Within r²SCAN+rVV10 shifted to the HSE06 gap, cesium calcium protactinium sulfide (Cs₃Ca₂PaS₆) (space group C2/m, No. 12) is found to have a direct-transition absorption onset at α = 1 × 10⁴ cm⁻¹ of 3.55 eV, a calculated absorption threshold measured from the band-gap energy of 0.07 eV, a direct-transition absorption onset at α = 10 × 10⁴ cm⁻¹ of 3.84 eV, an α_direct at λ = 589 nm of 0.00 per μm and an ideal solar cell efficiency for a 0.5 μm thick absorber with direct absorption only of 0.8 %.
Within r²SCAN+U shifted to the HSE06 gap, MgNiMnF6 (space group P-31c) is found to have a direct-transition absorption onset at α = 1 × 10⁴ cm⁻¹ of 5.47 eV, a calculated absorption threshold measured from the band-gap energy of 0.03 eV, a direct-transition absorption onset at α = 10 × 10⁴ cm⁻¹ of 5.54 eV, an α_direct at λ = 589 nm of 0.00 per μm and an ideal solar cell efficiency for a 0.5 μm thick absorber with direct absorption only of 0.0 %.
Within r²SCAN shifted to the HSE06 gap, AuSbOS (space group P2₁, No. 4) is found to have a direct-transition absorption onset at α = 1 × 10⁴ cm⁻¹ of 2.79 eV, a calculated absorption threshold measured from the band-gap energy of 0.00 eV, a direct-transition absorption onset at α = 10 × 10⁴ cm⁻¹ of 3.38 eV, an α_direct at λ = 589 nm of 0.00 per μm and an ideal solar cell efficiency for a 0.5 μm thick absorber with direct absorption only of 7.0 %.
Hf2ON2 (space group C2/c) was studied in r²SCAN shifted to the HSE06 gap, where its direct-transition absorption onset at α = 1 × 10⁴ cm⁻¹ equals 3.53 eV, its calculated absorption threshold measured from the band-gap energy equals 0.16 eV, its direct-transition absorption onset at α = 10 × 10⁴ cm⁻¹ equals 3.82 eV, its α_direct at λ = 589 nm equals 0.00 per μm and its ideal solar cell efficiency for a 0.5 μm thick absorber with direct absorption only equals 1.1 %.